* monoclinic Hf1 S1 Se1 in P2/m, #10, 2D sheet, 4 layers: HSE06@PBE ionization potential 6.18 eV
* orthorhombic Hf-Sc-W-Mo compound HfScW2Mo2 in Imm2, #44: SCAN density of states within about 0.4 eV of the Fermi level 0.761 states/eV per atom
* trigonal Nb1 Se1 Te1 in P-3m1, #164, 2D sheet, 5 layers: PBE+rVV10L density of states within about 0.2 eV of the Fermi level 1.003 states/eV per atom
* tetragonal Ti-Co-Al compound TiCo2Al in P4/mmm, #123, Fe_Al center, 25% Fe: DFT-PBE net spin moment of the cell 8.273 μB, largest spin moment on one atom 2.801 μB
* hexagonal C2 Si1 W1 in P6_3mc, #186, V_C^{×} center (4-fold site), 32-atom cell: DFT-PBE mean outward shift of the defect site's first shell of neighbours 0.028 Å, largest shift of a host atom 0.528 Å
* SnPbSi4Ge6 in P1: revTPSS (remark: doubtful: it includes the strain energy of another functional's geometry) energy of mixing from SnSi2Ge3 and PbSi2Ge3 in the Cm structure 1.373 meV/atom
* trigonal strontium magnesium hydride Sr2MgH6 in P-3m1, #164, (10-10) slab, 18.7 Å film: r2SCAN+D4 computed band gap 2.25 eV
* tetragonal Cd2 S1 Se1 in P4/mmm, #123, (110) slab, 11.0 Å film: DFT-r2SCAN computed band gap 0.54 eV